{"compound": "ScBiSSeTe", "system": "neutral Se vacancy (next to 2 Bi and 1 Sc) in a sheet, 20-atom cell, from the pure elements", "method": "PET-OMAD-S (machine-learned potential)", "defect formation enthalpy ΔHf [eV]": 1.85}